| Crystal | Space group | System | Theory | Remark | Result |
|---|---|---|---|---|---|
| a-GaZnO (Ga:Zn = 1:5) | - | Zn atom (with a share of the trapped electrons; neighbours O at 1.94, 2.10 and 2.13 Å; nearest metal Zn at 2.38 Å; 1.65 Å from the defect) at an O vacancy (charge 0; the missing O was bonded to 4 Zn; nearest metals Zn at 1.6 Å, Zn at 1.7 Å, Zn at 1.9 Å, Zn at 2.4 Å and Zn at 3.1 Å) | r2SCAN ΔSCF | not checked against measurements; a learned potential made the glass | core-level Zn 2p binding-energy shift (relative to its element's mean in the defect-free film) -0.31 eV |
| a-InZnO (In:Zn = 5:1) | - | In atom (bonded to 4 O and 1 H; to 4 O without the defect; 1.94 Å from the defect) at interstitial H (charge -1; as H on metal; nearest metals In at 1.8 Å, In at 1.9 Å, In at 2.1 Å, Zn at 3.1 Å and In at 3.4 Å) | LAK on r2SCAN geometries | such values missed their lab check, which had only other elements; a learned potential made the glass; the structure isn't a minimum in HSE06; usually not the lowest form at this charge | quadrupole coupling C_Q of ¹¹⁵In -185 MHz |
| α-cristobalite SiO2(101) with 4.9 single silanols per nm² | - | band of the Si-O stretch of OH bonded to Si (mixed with the bend of OH bonded to Si; motion of the slab's own bonds; the lower in wavenumber of 2 such; 2 modes per cell) at the reacting site before the step O-SiMe3* + SiH(NMe2)3 → O-SiH(NMe2)2* + SiMe3(NMe2) (earlier: SiMe3(NMe2) binds at O-H and loses NMe2 as HNMe2), 1.6 nm² cell | r2SCAN+rVV10 | not checked against measurements | infrared intensity (per cell, field normal to the surface) 200 km/mol |
| monoclinic HfO2 | P21/c | Nb on Hf's site | DD-RSH-CAM | less sure for a partly filled d or f shell; a charge may not be stable; this method missed its lab check | transition level below conduction band (-1/-2) 0.08 eV |
| zirconium disilicide | Cmcm, orthorhombic | random substitution of silicon by zirconium, concentration 18% on the silicon sublattice, 11.8 per 100 sites overall | LDA on PBEsol geometries | the lattice partly rebuilt itself on relaxing; a cell changed shape, which a film might not allow | density of states at the Fermi level 0.46 states/(eV atom) |
| 4H-SiC(000-1), with one H on each top C atom, after replacing 9.2 H per nm² by I | - | 0.98 nm² cell | r2SCAN+rVV10 | on the hexagonally stacked one of this polytype's two terraces; this coverage is unstable against its neighbours, or a lower structure was missed | mean Bader charge before the modification (surface C bonded to 1 I of the added atoms) -2.19 e; mean Bader charge after the modification (surface C bonded to 1 I of the added atoms) -2.26 e; mean length of the intact back bonds to Si before the modification (surface C bonded to 1 I of the added atoms) 1.873 Å; mean length of the intact back bonds to Si after the modification (surface C bonded to 1 I of the added atoms) 1.881 Å |
| an extra Au atom in amorphous Ni50Ta50 | - | relaxed from the largest voids, mean over sites | RPBE on r2SCAN geometries | the same calculation in r2SCAN missed its lab check; a learned potential made the glass; other atoms move most in some hops; single hops understate the barrier to diffusion | barrier of the easiest single hop 2.12 eV |
| CH₂F₂(ads) → CHF₂(ads) + H(ads) on the Rh(100) surface | - | - | harmonic transition-state theory on RPBE//rev-vdW-DF2 | the reactant is unbound in this method, so this means little | log10 of the forward rate constant in s⁻¹ (200 °C) 5.1; log10 of the forward rate constant in s⁻¹ (300 °C) 6.3; log10 of the forward rate constant in s⁻¹ (400 °C) 7.1 |
| Si–Si backbond rupture by NH₂O⁻ in an aqueous medium at a Si(100) site modeled as SiHF-Si on an edge of a Si10 cage with H termination | - | extra explicit waters: 3, etchant: 1 M, mechanism: associative | LC-ωPBE-D3(BJ)/SMD//B3LYP-D4 | this method missed its lab check; another path, with a much lower barrier, may be taken instead | Gibbs energy barrier at 25 °C (largest rise from the reactants or any minimum reached first) 57.8 kJ/mol; log10 of the Eyring rate per bond in s⁻¹ (25 °C, 1 mol/L of etchant) 2.7 |
| reaction Al(CH3)3* → Al(CH3)2* + CH3* on Al-terminated θ-CuAl2(001) precovered with 1.1 iPr-amd per nm² | - | 1.83 nm² cell, iPr-amd: N,N'-diisopropylacetamidinate | harmonic transition-state theory on RPBE//rev-vdW-DF2 | the reactant is unbound in this method, so this means little | log10 of the forward rate constant in s⁻¹ (200 °C) 9.0; log10 of the forward rate constant in s⁻¹ (300 °C) 9.5; log10 of the forward rate constant in s⁻¹ (400 °C) 9.9 |
| SiGe (F-43m) with S on 1.56% of the Ge sites (3.7×10²⁰ cm⁻³) | - | ordered alloy, periodic array of neutral dopants, at the undoped r2SCAN lattice, site symmetry -43m, no spin-orbit coupling | LAK on r2SCAN geometries | not checked against measurements; another form is close in energy, and other methods may prefer it; its carriers are neither clearly free nor bound; the conduction band edge is ill-defined | shift on doping of the lowest level into which the conduction band edge splits -0.256 eV; spectral weight of the lowest level into which the conduction band edge splits 33 %; shift on doping of the second-lowest level into which the conduction band edge splits 0.015 eV; spectral weight of the second-lowest level into which the conduction band edge splits 29 %; shift on doping of the third-lowest level into which the conduction band edge splits 0.146 eV; spectral weight of the third-lowest level into which the conduction band edge splits 36 % |
| aqueous cleavage of the Si-O bond of Si(OH)-O at a bridgehead of the cage Si(OSiH2O)3SiH (a cluster model of SiO2) by water (helped by H3PO4) | - | extra explicit waters: 3, etchant: 1 M, mechanism: associative | r2SCAN-D4/SMD//B3LYP-D4 | this method missed its lab check; the change with temperature is unreliable | log10 of the Eyring rate per bond in s⁻¹ (80 °C, 1 mol/L of etchant) -0.3; log10 of the Eyring rate per bond in s⁻¹ (160 °C, 1 mol/L of etchant) -0.2 |
| elemental silicon-I | - | Siᵢ–As_Si center, total magnetic moment 0 μB for q = +3 and 1 μB for q = +2 | DFT-HSE06 | one charge is never the lowest (negative U); the pair isn't bound at some charges; such barriers missed their lab check, and real ones can be far lower | Marcus capture barrier (electron capture at charge +3) 0.32 eV; classical capture barrier from the configuration-coordinate curves (hole capture at charge +2) 0.01 eV; Marcus capture barrier (hole capture at charge +2) 0.00 eV |
| wurtzite gallium mononitride | P6₃mc, hexagonal | V_Ga–Mg_Ga center, net magnetization 0 μB (q = 0), 1 μB (q = -1), metastable geometry for q = -1 | DFT-r2SCAN | the spin is unsure; this method missed its lab check | transition level above valence band (0/-1) 1.26 eV; transition level below conduction band (0/-1) 1.11 eV |
| niobium disilicide | P6₂22, hexagonal | suspended (101̄0)-oriented film, 1.2 nm in thickness,, [12̄10] transport at 300 K, 17-atomic-layer slab with two Si-terminated surfaces, each cleaved 0.66 Å above the underlying Si layer, from projections onto atom-centered spheres | DFT-r2SCAN | - | share of the ballistic conductance (layer 7 from the top, Si) 1.2 %; share of the ballistic conductance (layer 8 from the top, Si) 0.8 %; share of the ballistic conductance (layer 9 from the top, Nb) 14.2 %; share of the ballistic conductance (layer 10 from the top, Si) 0.6 %; share of the ballistic conductance (layer 11 from the top, Si) 1.3 %; share of the ballistic conductance (layer 12 from the top, Nb) 11.4 % |
| diamond-cubic Ge | Fd-3m | In on Ge's site next to a vacancy of Ge, at the measured lattice, charge -2, spin 1/2, about C2h symmetry, nucleus: Ge with 4 Ge at 2.45 to 2.49 Å, 4.61 Å from the atom with the most spin, mean of 2 alike | DD-PBE0 on HSE06 geometries | probably depends on the cell's size; sensitive to the k-mesh; the isotropic part lacks core polarization | isotropic ⁷³Ge hyperfine coupling a 1.22 MHz; axial ⁷³Ge hyperfine coupling b (A∥ = a + 2b) 0.12 MHz |
| gaseous 1-C4F8 | - | name: octafluoro-1-butene | binary-encounter-Bethe (BEB) theory on G0W0 levels//ωB97X-D3(BJ) | not checked against measurements | electron energy at the peak of the ionization cross section 116 eV |
| a-InZnO (In:Zn = 1:3) | - | Zn atom (bonded to 4 O; 2.63 Å from the defect) at two interstitial H from a split H2 (charge 0; as one H on metal and a hydroxyl; the metals nearest to either H are Zn at 1.6 Å, Zn at 2.3 Å, Zn at 2.4 Å, Zn at 2.4 Å and Zn at 2.6 Å) | DFT-r2SCAN | not checked against measurements; a learned potential made the glass; with the core hole its sign may differ | initial-state Zn 1s binding-energy shift (relative to its element's mean in the defect-free film) 0.11 eV; initial-state Zn 1s binding-energy shift (relative to the same atom without the defect) 0.38 eV |
| tantalum(III) nitride | P6̄m2, hexagonal | yttrium diffusion by exchange with a vacancy, Ta-site substitutional–vacancy pair, vacancy also on the Ta site | RPBE on r2SCAN geometries | the same calculation in r2SCAN missed its lab check | activation energy of diffusion at a fixed vacancy concentration 2.85 eV |
| attack of aqueous F⁻, accompanied by NH₄⁺, on SiCN (modeled by the Si(CH₃)₂(NH₂)-NHSiH₃ cluster) with rupture of the Si–N bond | - | reactants plus 3 explicit H2O, preformed etchant complex conc. 1 M, associative mechanism, alt. to lowest path found | ωB97M-V/C-PCM//B3LYP-D4 | this method missed its lab check; ωB97M-V's Si-N barriers are far below those from measured etch rates | Gibbs energy barrier at 25 °C (largest rise from the reactants or any minimum reached first) 81.2 kJ/mol |
| TaI₅* dissociation into TaI₄* and I* on Si-terminated TaSi₂(101̄2) with 7.9 preadsorbed Cl atoms per nm² | - | 1.53 nm² surface supercell | harmonic transition-state theory on RPBE//rev-vdW-DF2 | the surface itself rearranges; counts from the reactant's rearranged layer; the top may be too high, as its layer is in a higher form than the reactant's; may include a further rebuilding of the surface; any barrier to entering the layer is left out; only an estimate, as no saddle converged; may be too fast, as any rise to the separated fragments isn't counted | log10 of the reaction probability per collision from the gas (300 °C, if the layer doesn't block it) -18.1 |
| RuTi | Pm3̄m, cubic | point defect Oᵢ, O at its preferred site, with 2 Ru and 4 Ti in its coordination shell | DFT-r2SCAN | - | vibrational energy ħω of O in the fixed host (lowest of three modes) 33 meV; vibrational energy ħω of O in the fixed host (middle of three modes) 33 meV; vibrational energy ħω of O in the fixed host (highest of three modes) 101 meV |
| hafnium zirconate | P1̄, triclinic | point defect Mn_Hf, ordered alloy | DFT-HSE06 | less sure for a partly filled d or f shell; the host's gap may be too narrow; this method missed its lab check | transition level above valence band (0/-1) 1.88 eV; transition level below conduction band (0/-1) 3.57 eV; transition level above valence band (-1/-2) 2.80 eV; transition level below conduction band (-1/-2) 2.65 eV |
| OH⁻-mediated scission of the Si-Si σ bond in SiF₃-SiH₂CH₃ in water (cluster model of carbon-doped silicon) | - | extra explicit waters: 3, etchant: 1 M, mechanism: associative | ωB97M-V/C-PCM//B3LYP-D4 | this method missed its lab check | Gibbs energy barrier at 25 °C (largest rise from the reactants or any minimum reached first) 90.2 kJ/mol; log10 of the Eyring rate per bond in s⁻¹ (25 °C, 1 mol/L of etchant) -3.0 |